DFT results

- low-density a-InGaZnO₄ model with ρ = 5.24 g·cm⁻³, O atom (bonded to 2 In and 1 Ga; 2.01 Å from the defect) at interstitial H (charge +1; as a hydroxyl; nearest metals Ga at 2.4 Å, Zn at 2.4 Å, In at 3.1 Å, Ga at 3.3 Å and Ga at 3.3 Å): r2SCAN (remark: such values missed their lab check; a learned potential made the glass) ¹⁷O quadrupole coupling C_Q (eQV_zz/h) 4.24 MHz, η_Q 0.24
- AlMe3 adsorbed on bare tetragonal SrTiO3(001), TiO2-ended, coverage 0.83 per nm², reacted: split into AlCH3 (on O and Sr) and 2 × CH3 (on Ti), 2 Al-C bonds opened: RPBE-D3//r2SCAN+rVV10 (remark: not checked against measurements; the real surface's reconstruction is left out; counts from the monomer, though the vapour can be largely dimers; other products may be lower) reactive adsorption energy from the gas (negative if exothermic) -3.05 eV
- amorphous In-Ga-Zn-O (In:Ga:Zn = 1:3:6), O atom (bonded to 1 In, 1 Ga and 2 Zn; 2.63 Å from the defect) at an O vacancy (charge 0; the missing O was bonded to 1 Ga and 3 Zn; nearest metals Zn at 1.5 Å, Ga at 1.5 Å, Zn at 2.0 Å, Zn at 2.3 Å and Zn at 3.4 Å): r2SCAN (remark: not checked against measurements; a learned potential made the glass; with the core hole its sign may differ) O 1s XPS binding energy shift (initial-state approximation) referenced to the mean of all O sites in the defect-free film 0.26 eV, O 1s binding energy shift in the initial-state approximation, relative to the same atom without the defect 0.18 eV
- clean Si(001)-(2×1) surface, reaction PH3(g) → PH2* + H* (dissociative adsorption; PH2 goes to the Si atom and H to the Sn atom) at the two atoms of one dimer (bare Si and bare Sn), 2.36 nm² surface cell: transition-state theory on r2SCAN+rVV10 (remark: this method missed its lab check on barriers) log10 r (r in s⁻¹ per free site), from the gas phase at 1 Torr and 400 °C 4.2, log10 r (r in s⁻¹ per free site), from the gas phase at 1 Torr and 600 °C 3.8, log10 r (r in s⁻¹ per free site), from the gas phase at 1 Torr and 800 °C 3.5, log10 r (r in s⁻¹ per free site), from the gas phase at 1 Torr and 1000 °C 3.4, log10 of the rate constant in s⁻¹ from the adsorbed state at 400 °C 4.8, log10 of the rate constant in s⁻¹ from the adsorbed state at 600 °C 6.6